According to DFT (r2SCAN), a neutral niobium vacancy (V_{Nb}) in Nb₄CoP in P4/mcc (24-atom cell, from the pure elements) (remark: doubtful: it includes the strain energy of another functional's geometry) has a formation energy of 3.08 eV.

At the DFT-PBE level, a neutral tellurium vacancy (V_{Te}) in ReSTe in I4̄m2 (24-atom cell, from the pure elements) shows a formation energy of 2.22 eV.

At the r2SCAN+D3(BJ) level, the neutral antimony self-interstitial (Sbᵢ) in Mg₃Sb₂ in C2/m (under -2% of biaxial strain in the (10-10) plane, 30-atom cell, Mg-rich) (remark: doubtful: it includes the strain energy of another functional's geometry) shows a formation energy of 4.34 eV.

According to DFT-PBE, neutral hafnium on the titanium site (Hf_{Ti}) in HfTiSi₄ in Amm2 (30-atom cell, from the pure elements) has a formation energy of 0.12 eV.